Formula; Space group; Case; measured; Method; Remark; Net magnetic moment [μB/atom]
Gd1 Ge2 Pt1 Zn1; I-4m2, No. 119; lattice fixed to that of MgGdPtGe2; -; DFT (r2SCAN); -; 1.41
O2 Pb1 V1; R-3m, No. 166; uniaxially strained by +1% along [1-100]; -; PBEsol+U; -; 0.46
ordered MnS0.25Se0.75; Cm, No. 8; -; -; r2SCAN+rVV10; not the ground state; 2.50
Ni2 Pt3; C2/m, No. 12; lattice fixed to that of Rh3Ni2; -; DFT (r2SCAN); -; 0.55
Al1 Co1 Ir1 Ni1; Pmmm, No. 47; -; -; DFT (r2SCAN); -; 0.58
Pt3 V1; Pm-3m, No. 221; uniaxially strained by -2% along [111]; unstrained Pt3 V1 (Cu3Au type, Pm-3m): saturation moment per atom = 0.0253 μB (atomically ordered); DFT (PBEsol); doubtful; 0.31
L12-ordered Pt3Ni; -; -; -; N12; -; 0.20
Fe1 Ge1 K2 Te4; I-42m, No. 121; ε = +1% along [001], all other strain components zero; -; DFT (PBEsol); -; 0.50
Cu1 Ni2 Pt1; P4/mmm, No. 123; -; -; PBEsol+SOC; -; 0.27
CuAu-I-type IrMn; -; uniaxially strained by +0.75% along [001]; -; SCAN; -; 0.00
MoCu2Al; P63/mmc; -; -; DFT (LDA); -; 0.03
Fe1 Ir5; Cmmm, No. 65; uniaxially strained by +2.4% along [100]; -; DFT (r2SCAN); -; 0.00